{"formula": "EuRhIn₂", "sg": "Cmcm", "case": "(112) face", "xc": "r²SCAN", "work function [eV]": 3.74}
{"formula": "IrPt₄", "sg": "R-3m", "case": "(01-15) face", "xc": "r²SCAN", "work function [eV]": 5.70}